{"formula": "ZnBeS2", "sg": "I-42d", "case": "carriers: both", "xc": "PBEsol, with HSE06's band energies", "hole momentum relaxation time [fs]": 29, "abs(S) at nh = 10¹⁸ cm⁻³ (same model) [uV/K]": 500, "acoustic-phonon contribution to the hole resistivity, to the nearest 5% [%]": 10, "m*_DOS,h (HSE06 bands) [m₀]": 1.19, "μ_amb [cm²/(V s)]": 90}
{"formula": "Bi2O2S", "sg": "Pnnm", "xc": "PBEsol, with HSE06's band energies", "hole momentum relaxation time [fs]": 10, "mobility of holes along the most favourable axis, computed using full matrix elements [cm²/(V s)]": 39, "abs(S) at nh = 10¹⁸ cm⁻³ (same model) [uV/K]": 540, "m*_DOS,h (HSE06 bands) [m₀]": 2.73, "electron mobility weighted by the density-of-states effective mass to the power 3/2 [cm²/(V s)]": 26, "hole mobility weighted by the density-of-states effective mass to the power 3/2 [cm²/(V s)]": 82}
{"formula": "AgBS2", "sg": "I-42d", "case": "carriers: both", "xc": "PBEsol, with HSE06's band energies", "hole momentum relaxation time [fs]": 21, "abs(S) at nh = 10¹⁸ cm⁻³ (same model) [uV/K]": 600, "m*_DOS,h (HSE06 bands) [m₀]": 3.33, "μ_amb [cm²/(V s)]": 64}
{"formula": "Cs3InBi2", "sg": "Ibam", "xc": "PBEsol, with HSE06's band energies", "hole momentum relaxation time [fs]": 7, "abs(S) at nh = 10¹⁸ cm⁻³ (same model) [uV/K]": 600, "m*_DOS,h (HSE06 bands) [m₀]": 2.90, "hole mobility weighted by the density-of-states effective mass to the power 3/2 [cm²/(V s)]": 49}
{"formula": "tetragonal AgI", "sg": "P4/nmm", "case": "carriers: both", "xc": "PBEsol, with HSE06's band energies", "hole momentum relaxation time [fs]": 13, "abs(S) at nh = 10¹⁸ cm⁻³ (same model) [uV/K]": 400, "acoustic-phonon contribution to the hole resistivity, to the nearest 5% [%]": 0.00, "m*_DOS,h (HSE06 bands) [m₀]": 0.45, "μ_amb [cm²/(V s)]": 68}
{"formula": "Hf2CO2", "sg": "P-3m1", "case": "carriers: both", "xc": "PBEsol, with HSE06's band energies", "hole momentum relaxation time [fs]": 30, "abs(S) at nh = 10¹⁸ cm⁻³ (same model) [uV/K]": 520, "acoustic-phonon contribution to the hole resistivity, to the nearest 5% [%]": 15, "m*_DOS,h (HSE06 bands) [m₀]": 2.03, "μ_amb [cm²/(V s)]": 128}
{"formula": "SrZn2O3", "sg": "Immm", "xc": "PBEsol, with HSE06's band energies", "hole momentum relaxation time [fs]": 9, "mobility of holes along the most favourable axis, computed using full matrix elements [cm²/(V s)]": 31, "abs(S) at nh = 10¹⁸ cm⁻³ (same model) [uV/K]": 600, "m*_DOS,h (HSE06 bands) [m₀]": 3.23, "hole mobility weighted by the density-of-states effective mass to the power 3/2 [cm²/(V s)]": 80}